Relaxed structures from a DFT study of FeAl (Pm-3m); in shear on (110) along [001]

They can include metastable forms, forms that only their symmetry keeps from distorting, and reference structures, such as a clean host or a free molecule. Many lattices were held, and may come from another functional.

The crystal (FeAl), relaxed in r2SCAN with its shear strain held at 1.4% and its other strains free:
{"group": "C2/m", "cell": {"a": 4.018, "b": 4.016, "c": 2.84, "beta": 90.8}, "sites": [["Al", "2d", 0, 0.5, 0.5], ["Fe", "2a", 0, 0, 0]]}

The crystal (FeAl), relaxed in r2SCAN with its shear strain held at 3.5% and its other strains free:
{"group": "C2/m", "cell": {"a": 4.026, "b": 4.016, "c": 2.838, "beta": 92.0}, "sites": [["Al", "2d", 0, 0.5, 0.5], ["Fe", "2a", 0, 0, 0]]}

The crystal (FeAl), relaxed in r2SCAN with its shear strain held at 7% and its other strains free:
{"group": "C2/m", "cell": {"a": 4.055, "b": 4.014, "c": 2.83, "beta": 93.98}, "sites": [["Al", "2d", 0, 0.5, 0.5], ["Fe", "2a", 0, 0, 0]]}

The crystal (FeAl), relaxed in r2SCAN with its shear strain held at 10.5% and its other strains free:
{"group": "C2/m", "cell": {"a": 4.102, "b": 4.013, "c": 2.819, "beta": 95.9}, "sites": [["Al", "2d", 0, 0.5, 0.5], ["Fe", "2a", 0, 0, 0]]}

The crystal (FeAl), relaxed in r2SCAN with its shear strain held at 14% and its other strains free:
{"group": "C2/m", "cell": {"a": 4.163, "b": 4.011, "c": 2.807, "beta": 97.76}, "sites": [["Al", "2d", 0, 0.5, 0.5], ["Fe", "2a", 0, 0, 0]]}

The crystal (FeAl), relaxed in r2SCAN with its shear strain held at 17.5% and its other strains free:
{"group": "C2/m", "cell": {"a": 4.236, "b": 4.007, "c": 2.794, "beta": 99.55}, "sites": [["Al", "2d", 0, 0.5, 0.5], ["Fe", "2a", 0, 0, 0]]}

The crystal (FeAl), relaxed in r2SCAN with its shear strain held at 21% and its other strains free:
{"group": "C2/m", "cell": {"a": 4.316, "b": 4.004, "c": 2.781, "beta": 101.27}, "sites": [["Al", "2d", 0, 0.5, 0.5], ["Fe", "2a", 0, 0, 0]]}

The crystal (FeAl), relaxed in r2SCAN with its shear strain held at 24.5% and its other strains free:
{"group": "C2/m", "cell": {"a": 4.401, "b": 4.0, "c": 2.771, "beta": 102.92}, "sites": [["Al", "2d", 0, 0.5, 0.5], ["Fe", "2a", 0, 0, 0]]}

The crystal (FeAl), relaxed in r2SCAN with its shear strain held at 31.5% and its other strains free:
{"group": "C2/m", "cell": {"a": 4.571, "b": 3.997, "c": 2.757, "beta": 106.07}, "sites": [["Al", "2d", 0, 0.5, 0.5], ["Fe", "2a", 0, 0, 0]]}

The crystal (FeAl), relaxed in r2SCAN with its shear strain held at 35% and its other strains free:
{"group": "C2/m", "cell": {"a": 4.656, "b": 4.001, "c": 2.75, "beta": 107.57}, "sites": [["Al", "2d", 0, 0.5, 0.5], ["Fe", "2a", 0, 0, 0]]}

The crystal (FeAl), relaxed in r2SCAN with its shear strain held at 28% and its other strains free:
{"group": "C2/m", "cell": {"a": 4.486, "b": 3.997, "c": 2.764, "beta": 104.52}, "sites": [["Al", "2d", 0, 0.5, 0.5], ["Fe", "2a", 0, 0, 0]]}

The crystal (FeAl), relaxed in PBEsol with its shear strain held at 1.4% and its other strains free:
{"group": "C2/m", "cell": {"a": 4.02, "b": 4.018, "c": 2.841, "beta": 90.8}, "sites": [["Al", "2d", 0, 0.5, 0.5], ["Fe", "2a", 0, 0, 0]]}

The crystal (FeAl), relaxed in PBEsol with its shear strain held at 3.5% and its other strains free:
{"group": "C2/m", "cell": {"a": 4.029, "b": 4.018, "c": 2.839, "beta": 92.0}, "sites": [["Al", "2d", 0, 0.5, 0.5], ["Fe", "2a", 0, 0, 0]]}

The crystal (FeAl), relaxed in PBEsol with its shear strain held at 7% and its other strains free:
{"group": "C2/m", "cell": {"a": 4.058, "b": 4.018, "c": 2.831, "beta": 93.97}, "sites": [["Al", "2d", 0, 0.5, 0.5], ["Fe", "2a", 0, 0, 0]]}

The crystal (FeAl), relaxed in PBEsol with its shear strain held at 10.5% and its other strains free:
{"group": "C2/m", "cell": {"a": 4.105, "b": 4.018, "c": 2.819, "beta": 95.9}, "sites": [["Al", "2d", 0, 0.5, 0.5], ["Fe", "2a", 0, 0, 0]]}

The crystal (FeAl), relaxed in PBEsol with its shear strain held at 14% and its other strains free:
{"group": "C2/m", "cell": {"a": 4.167, "b": 4.017, "c": 2.805, "beta": 97.76}, "sites": [["Al", "2d", 0, 0.5, 0.5], ["Fe", "2a", 0, 0, 0]]}

The crystal (FeAl), relaxed in PBEsol with its shear strain held at 17.5% and its other strains free:
{"group": "C2/m", "cell": {"a": 4.241, "b": 4.017, "c": 2.79, "beta": 99.54}, "sites": [["Al", "2d", 0, 0.5, 0.5], ["Fe", "2a", 0, 0, 0]]}

The crystal (FeAl), relaxed in PBEsol with its shear strain held at 21% and its other strains free:
{"group": "C2/m", "cell": {"a": 4.325, "b": 4.017, "c": 2.774, "beta": 101.25}, "sites": [["Al", "2d", 0, 0.5, 0.5], ["Fe", "2a", 0, 0, 0]]}

The crystal (FeAl), relaxed in PBEsol with its shear strain held at 28% and its other strains free:
{"group": "C2/m", "cell": {"a": 4.506, "b": 4.021, "c": 2.744, "beta": 104.46}, "sites": [["Al", "2d", 0, 0.5, 0.5], ["Fe", "2a", 0, 0, 0]]}

The crystal (FeAl), relaxed in PBEsol with its shear strain held at 31.5% and its other strains free:
{"group": "C2/m", "cell": {"a": 4.596, "b": 4.025, "c": 2.732, "beta": 105.99}, "sites": [["Al", "2d", 0, 0.5, 0.5], ["Fe", "2a", 0, 0, 0]]}

The crystal (FeAl), relaxed in PBEsol with its shear strain held at 24.5% and its other strains free:
{"group": "C2/m", "cell": {"a": 4.414, "b": 4.018, "c": 2.758, "beta": 102.89}, "sites": [["Al", "2d", 0, 0.5, 0.5], ["Fe", "2a", 0, 0, 0]]}

The crystal (FeAl), relaxed in RPBE with its shear strain held at 1.4% and its other strains free:
{"group": "C2/m", "cell": {"a": 4.089, "b": 4.087, "c": 2.89, "beta": 90.8}, "sites": [["Al", "2d", 0, 0.5, 0.5], ["Fe", "2a", 0, 0, 0]]}

The crystal (FeAl), relaxed in RPBE with its shear strain held at 3.5% and its other strains free:
{"group": "C2/m", "cell": {"a": 4.098, "b": 4.087, "c": 2.887, "beta": 92.0}, "sites": [["Al", "2d", 0, 0.5, 0.5], ["Fe", "2a", 0, 0, 0]]}

The crystal (FeAl), relaxed in RPBE with its shear strain held at 7% and its other strains free:
{"group": "C2/m", "cell": {"a": 4.128, "b": 4.086, "c": 2.88, "beta": 93.97}, "sites": [["Al", "2d", 0, 0.5, 0.5], ["Fe", "2a", 0, 0, 0]]}

The crystal (FeAl), relaxed in RPBE with its shear strain held at 10.5% and its other strains free:
{"group": "C2/m", "cell": {"a": 4.177, "b": 4.086, "c": 2.868, "beta": 95.9}, "sites": [["Al", "2d", 0, 0.5, 0.5], ["Fe", "2a", 0, 0, 0]]}

The crystal (FeAl), relaxed in RPBE with its shear strain held at 14% and its other strains free:
{"group": "C2/m", "cell": {"a": 4.24, "b": 4.086, "c": 2.854, "beta": 97.76}, "sites": [["Al", "2d", 0, 0.5, 0.5], ["Fe", "2a", 0, 0, 0]]}

The crystal (FeAl), relaxed in RPBE with its shear strain held at 17.5% and its other strains free:
{"group": "C2/m", "cell": {"a": 4.317, "b": 4.085, "c": 2.839, "beta": 99.54}, "sites": [["Al", "2d", 0, 0.5, 0.5], ["Fe", "2a", 0, 0, 0]]}

The crystal (FeAl), relaxed in RPBE with its shear strain held at 21% and its other strains free:
{"group": "C2/m", "cell": {"a": 4.405, "b": 4.084, "c": 2.823, "beta": 101.24}, "sites": [["Al", "2d", 0, 0.5, 0.5], ["Fe", "2a", 0, 0, 0]]}

The crystal (FeAl), relaxed in RPBE with its shear strain held at 28% and its other strains free:
{"group": "C2/m", "cell": {"a": 4.586, "b": 4.085, "c": 2.799, "beta": 104.45}, "sites": [["Al", "2d", 0, 0.5, 0.5], ["Fe", "2a", 0, 0, 0]]}

The crystal (FeAl), relaxed in RPBE with its shear strain held at 31.5% and its other strains free:
{"group": "C2/m", "cell": {"a": 4.679, "b": 4.089, "c": 2.787, "beta": 105.97}, "sites": [["Al", "2d", 0, 0.5, 0.5], ["Fe", "2a", 0, 0, 0]]}

The crystal (FeAl), relaxed in RPBE with its shear strain held at 24.5% and its other strains free:
{"group": "C2/m", "cell": {"a": 4.494, "b": 4.084, "c": 2.81, "beta": 102.88}, "sites": [["Al", "2d", 0, 0.5, 0.5], ["Fe", "2a", 0, 0, 0]]}
